Simulation summary

## PtCu$_{2}$Ti (F$\bar{4}$3m, no. 216)
PBE results
formation energy: -0.36 eV/atom